Computed values

Task: estimate the PET-OMAD-S (machine-learned potential) result for w-boron nitride [P6_3mc] (external pressure of 4 GPa).
Answer: B0 385 GPa
In the lab, BN (wurtzite, P63mc) at ambient pressure shows a bulk modulus of 400 GPa (300 K).

Task: estimate the PBEsol result for Sc2AlN3 [Immm].
Answer: B0 222 GPa

Q: What does PET-OMat-S (machine-learned potential) give for RuCoSi2 [P4/mmm]?
A: The B0 is 223 GPa.

Q: What does SevenNet-0 (machine-learned potential) give for HfZrTi2N4 [P4mm]?
A: The B0 is 300 GPa.